DFT results

LaTiSi (#109) / DFT (PBE) / ΔEf -0.3 eV/atom
rock salt boron nitride / MS2 (remark: doubtful: it includes the strain energy of another functional's geometry) / ΔEf 0.6 eV/atom; vs measured: BN (phase not stated): formation enthalpy = -254.4 kJ/mol (298 K)
K2Ca2AsBi (P4mm) / MACE-MPA-0 (machine-learned potential) / ΔEf -0.8 eV/atom
K2ThF6 (P-62m) / SevenNet-0 (machine-learned potential) / ΔEf -3.6 eV/atom
NiGeAs (#216) / MACE-MPA-0 (machine-learned potential) / ΔEf -0.1 eV/atom
InSe (I4/mcm) / DFT (PBEsol) / ΔEf -0.4 eV/atom; vs measured: InSe (phase not stated): formation enthalpy = -118 kJ/mol (powder, 298.15 K, uncertainty 13 kJ/mol, auxiliary data not documented, oxygen combustion calorimetry)
Ba2Cr2SiO7 (P21) / PBE+U / ΔEf -2.8 eV/atom
Sr2CuCrO4 (P4/mmm) / r2SCAN meta-GGA (remark: not the ground state; doubtful: it includes the strain energy of another functional's geometry) / ΔEf -2.2 eV/atom
Dy9Mn7Au14 (#107) / DFT (PBE) / ΔEf -0.3 eV/atom
Fe2CoPd (#187) / PW91 (remark: doubtful: it includes the strain energy of another functional's geometry) / ΔEf 0.1 eV/atom
TiPtNi2Si4 (#6) / r2SCAN meta-GGA / ΔEf -0.4 eV/atom
LiCaZn2 (#216) / DFT (PBEsol) / ΔEf -0.1 eV/atom
LaAlO3 (P3m1) / rSCAN (remark: doubtful: it includes the strain energy of another functional's geometry) / ΔEf -3.0 eV/atom; vs measured: La2Al2O6 (R-3c): formation enthalpy = -3588 kJ/mol (298 K)
ordered Hg0.6Zn0.4S0.6Se0.4 (#160) / DFT (PBEsol) / ΔEf -0.4 eV/atom
Ti3VSi8 (#38) / BLYP / ΔEf -0.2 eV/atom
Be4TeO7 (#216) / PBEsol+D3 (remark: doubtful: it includes the strain energy of another functional's geometry) / ΔEf -2.3 eV/atom
SbNbAs2I2 (Imm2) / PET-OMAD-S (machine-learned potential) / ΔEf -0.2 eV/atom
Ta2VC3 (#15) / PET-OMat-S (machine-learned potential) / ΔEf -0.6 eV/atom
Co4HfTaSi4 (#65) / DFT (PBE) / ΔEf -0.6 eV/atom
VOSe (#65) / DFT (PBEsol) / ΔEf -1.4 eV/atom
ordered KAgSe0.5Te0.5 (#99) / PET-OMat-S (machine-learned potential) / ΔEf -0.6 eV/atom
HfZr2TaSe8 (#10) / optB88-vdW / ΔEf -1.3 eV/atom
ZrNb7N8 (#10) / DFT (PBE) (remark: doubtful: it includes the strain energy of another functional's geometry) / ΔEf -1.1 eV/atom
AlB5N6 (#38) / PBE+D3(BJ) / ΔEf -1.0 eV/atom
CSiO4 (#216) / SevenNet-0 (machine-learned potential) / ΔEf -1.7 eV/atom
ordered Sn0.5Ge0.5O2 (#166) / r2SCAN meta-GGA / ΔEf -1.5 eV/atom
IrRu2Co (#187) / MACE-MPA-0 (machine-learned potential) / ΔEf 0.1 eV/atom
Fe2GaSb (P21) / SevenNet-0 (machine-learned potential) / ΔEf 0.0 eV/atom
Fe2NiPdB4 (#6) / DFT (PBEsol) / ΔEf -0.3 eV/atom
ordered Sc0.6Ga0.4N (#139) / DFT (PBEsol) / ΔEf -1.3 eV/atom
cubic perovskite YAlO3 (Pm-3m) / DFT-LDA (remark: doubtful: it includes the strain energy of another functional's geometry) / ΔEf -3.6 eV/atom; vs measured: YAlO3 (perovskite, Pnma): formation enthalpy = -1813.4 kJ/mol (298 K)
HfMoO5 (#6) / DFT (PBE) / ΔEf -2.5 eV/atom